rhombohedral Ga3AlPAs3 [R3m, no. 160], +2% biaxial strain in the (0001) plane by SCAN -> calculated Eg 0.92 eV